OH-terminated amorphous HfO$_{2}$ (6.7 OH nm⁻²), reaction O-[C6H15Si]* + HfCl4 → O-HfCl3* + [C6H15Si]Cl at a full inhibitor layer of butyl(dimethylamino)dimethylsilane (bound by SiMe2(nBu)(NMe2) + H* → SiC6H15* + C2H7N; 2.5 per nm²), 10 Pa gas pressure, 1.19 nm² cell by transition-state theory on ωB97M-V//r2SCAN+rVV10 (remark: not checked against measurements; one patch of a glass that a learned potential made; with estimated vibrations) => log10 of net reaction events per site per second at 150 °C, disregarding competing reactions -17.8, log10 of net reaction events per site per second at 250 °C, disregarding competing reactions -14.8, log10 of net reaction events per site per second at 350 °C, disregarding competing reactions -12.8